Calculations on NO on Ir(111) (periodic surface cell of 1.03 square nanometres) with RPBE//rev-vdW-DF2 (remark: lies above a mixture of thinner and denser layers in rev-vdW-DF2) yield an average chemisorption or physisorption energy per adsorbate at 12.6 per nm², negative if bound of -1.14 eV and an average chemisorption or physisorption energy per adsorbate at 13.6 per nm², negative if bound of -1.00 eV.